DFT results

Q: What does r2SCAN+rVV10 give for BaAg2AuBr8 (#2)?
A: The per-atom electron population of the occupied Br(4p) states is 5.5 and the Br 4p-band center vs. EF (occupied states) is -2.48 eV.

Q: What does r2SCAN+rVV10 give for Ba2SbBr (C2/c)?
A: The per-atom electron population of the occupied Br(4p) states is 5.8 and the occupied Br 4p band center relative to the valence band maximum is -4.50 eV.

Task: estimate the r2SCAN result for CuAuSe2S2 (P21/m).
Answer: per-atom electron population of the occupied Cu(3d) states 9.7, occupied Cu 3d band center relative to the valence band maximum -2.18 eV, per-atom electron population of the occupied Au(5d) states 9.2, occupied Au 5d band center relative to the valence band maximum -4.87 eV, per-atom electron population of the occupied Se(4p) states 4.3 and occupied Se 4p band center relative to the valence band maximum -3.80 eV

Q: What does r2SCAN give for Cs2KSc3F12 (R-3m)?
A: The per-atom electron population of the occupied F(2p) states is 5.6 and the occupied F 2p band center relative to the valence band maximum is -1.20 eV.

Q: What does r2SCAN+rVV10 give for CsLaSnBr6 (#149)?
A: The per-atom electron population of the occupied Cs(5p) states is 6.0, the occupied Cs 5p band center relative to the valence band maximum is -7.28 eV, the per-atom electron population of the occupied La(5d) states is 1.6, the per-atom electron population of the occupied La(4f) states is 0.2, the occupied La 4f band center relative to the valence band maximum is -1.59 eV and the per-atom electron population of the occupied Sn(5s) states is 2.0.

Q: What does r2SCAN give for Ba2NiRh2 (#71)?
A: The per-atom electron population of the occupied Ba(5p) states is 5.9, the Ba 5p-band center vs. EF (occupied states) is -13.63 eV, the per-atom electron population of the occupied Ni(3d) states is 8.9, the Ni 3d-band center vs. EF (occupied states) is -1.34 eV, the per-atom electron population of the occupied Rh(4d) states is 8.7 and the Rh 4d-band center vs. EF (occupied states) is -2.07 eV.

Task: estimate the r2SCAN+rVV10 result for C13H15NO4 (P-1).
Answer: per-atom electron population of the occupied C(2p) states 2.7, occupied C 2p band center relative to the valence band maximum -5.34 eV, per-atom electron population of the occupied H(1s) states 0.7, occupied H 1s band center relative to the valence band maximum -5.51 eV, per-atom electron population of the occupied O(2p) states 4.3 and occupied O 2p band center relative to the valence band maximum -4.62 eV

Task: estimate the r2SCAN result for TmCd2SbO6 (#146).
Answer: per-atom electron population of the occupied Sb(5p) states 1.1, occupied Sb 5p band center relative to the valence band maximum -4.17 eV, per-atom electron population of the occupied O(2p) states 5.1 and occupied O 2p band center relative to the valence band maximum -1.99 eV

Q: What does r2SCAN give for ScV2Ga4 (#139)?
A: The per-atom electron population of the occupied Sc(3d) states is 1.9, the Sc 3d-band center vs. EF (occupied states) is -1.91 eV, the per-atom electron population of the occupied V(3d) states is 4.0, the V 3d-band center vs. EF (occupied states) is -1.66 eV, the per-atom electron population of the occupied Ga(4s) states is 1.1 and the Ga 4s-band center vs. EF (occupied states) is -7.14 eV.

Q: What does r2SCAN+rVV10 give for Ag2ZnGeTe4 (#121)?
A: The per-atom electron population of the occupied Ag(4d) states is 9.9, the Ag 4d-band center vs. EF (occupied states) is -4.26 eV, the per-atom electron population of the occupied Zn(3d) states is 10, the Zn 3d-band center vs. EF (occupied states) is -7.47 eV, the per-atom electron population of the occupied Ge(4s) states is 1.4 and the Ge 4s-band center vs. EF (occupied states) is -9.82 eV.

Task: estimate the r2SCAN result for YRhSb (#189).
Answer: per-atom electron population of the occupied Y(4d) states 2.1, Y 4d-band center vs. EF (occupied states) -2.85 eV, per-atom electron population of the occupied Rh(4d) states 8.5, Rh 4d-band center vs. EF (occupied states) -2.64 eV, per-atom electron population of the occupied Sb(5s) states 1.5 and Sb 5s-band center vs. EF (occupied states) -10.38 eV

Task: estimate the r2SCAN result for LaCuGa2 (Cmmm).
Answer: per-atom electron population of the occupied La(5d) states 2.1, La 5d-band center vs. EF (occupied states) -2.02 eV, per-atom electron population of the occupied La(4f) states 0.1, La 4f-band center vs. EF (occupied states) -1.52 eV, per-atom electron population of the occupied Cu(3d) states 9.7 and Cu 3d-band center vs. EF (occupied states) -3.38 eV